Computed values

- AuMg₂₃Y₆ [Fm-3m, No. 225]: r²SCAN bare intraband plasma frequency ħω_p 2.35 eV, lowest bulk plasmon energy 11.38 eV, −ε1/ε2 at 633 nm 0.63, total solar absorptance of an opaque surface 29 %, visible transmittance T_vis at a film thickness of 10 nm 23 %, average interband contribution to Im(ε) in the 800–2500 nm range 55
- Al₃YSrO₇ [Cmm2, No. 35]: r²SCAN electron DOS mass mde 0.48 m0, effective density of states at the conduction band edge at 300 K 8.2e+18 per cm³, energy difference between the first and second conduction bands 0.96 eV, hole eff. mass 5.9 m0, DOS effective mass m*_DOS (holes) 8.0 m0, hole effective density of states (Nv) at 300 K 5.6e+20 per cm³
- Ba2As2S5 [Pca21]: r2SCAN+rVV10 electron DOS mass mde 0.70 m0, effective density of states at the conduction band edge at 300 K 1.5e+19 per cm³, energy difference between the first and second conduction bands 0.00 eV, hole eff. mass 1.2 m0, DOS effective mass m*_DOS (holes) 1.7 m0, hole effective density of states (Nv) at 300 K 5.7e+19 per cm³
- Bi₄RhNi₂ [C2/m, No. 12]: r²SCAN nearest-neighbour Ni–Bi distance 2.64 angstrom, nearest-neighbour Rh–Bi distance 2.74 angstrom
- Pt₂Zr [I4/mmm, No. 139]: r²SCAN E_f -1.08 eV/atom
- RuRb₃O₃ [Cmcm, No. 63]: r²SCAN electron effective mass along c 12 m0, conduction-band effective mass along a 20 m0
- CaSbS2F [P4/nmm]: r2SCAN+rVV10 pressure coefficient of the band gap dE_g/dP -39.1 meV/GPa, computed volumetric deformation potential of the energy gap 2.20 eV, computed slope of the minimum direct gap vs. ln(V/V0) 2.20 eV, bulk modulus (K) 56.4 GPa
- AlZnAg₂ [P4/mmm, No. 123]: r²SCAN 450 nm reflectance 67 %, 550 nm reflectance 66 %, 633 nm reflectance 65 %, 650 nm reflectance 65 %